## FeMnSi (P3m1), neutral Mn vacancy defect (8-fold site), 36-atom simulation cell
DFT-PBEsol results
remark: not the ground state; doubtful: the moment doesn't fit the electron count, so bands are partly filled on this k-mesh
computed energy separation between the highest filled and lowest empty states: 0.000 eV

## C2N3Ti2W3 (P3m1), F replacing C (next to 6 W), site fraction 1/8
PBEsol+DMFT results
largest paramagnetic-state d-shell local moment at long times: 0.157 μ_B
maximum equal-time d-shell moment: 1.495 μ_B

## BiSbSc8Te6 (Fmm2)
DFT-r2SCAN results
ρ_calc: 5.796 g/cm3
mean NN distance: 2.942 Å
unit-cell edge length a: 8.416 Å
cell length b: 13.61 Å
c-axis lattice parameter: 14.57 Å
mean bond length at the Sb site for 6-fold coordination: 2.914 Å

## CaLa3Te4 (Cmmm), neutral Te vacancy defect (next to 1 Ca and 5 La), 32-atom simulation cell
DFT-PBEsol results
electronic density of states near the Fermi level (within about 0.4 eV): 0.643 states/eV per atom

## PdTaZn2 (P4/mmm)
SevenNet-0 (machine-learned potential) results
remark: doubtful: it relaxed to a cell whose proportions differ from the given one's by over 8%
bulk modulus: 169 GPa

## GaPd2RhSc4 (R-3m), Al replacing Ga, site fraction 1/4
DFT-PBEsol results
electronic density of states near the Fermi level (within about 0.4 eV): 0.644 states/eV per atom

## Ca2MnO8V2 (C2/m)
rMS-RPBEl results
maximum atom-resolved spin moment: 2.769 μ_B

## AsRhS (P213), (110) slab, 4.1 Å slab
HSEsol results
electron affinity χ: 5.0 eV

## Ca2CrN3 (P-1), (100) slab, 9.4 Å slab
DFT-HSE06 results
computed direct band gap: 2.105 eV

## BaHf4S8 (R-3m)
HISS results
electronic density of states near the Fermi level (within about 0.4 eV): 0.284 states/eV per atom

## Au5Cu6Zn (Immm), (001) surface, 17.7 Å film
AM05 results
WF: 4.5 eV

## CePt4In (F-43m)
r²SCAN+rVV10 results
average volume per atom: 18 Å³/atom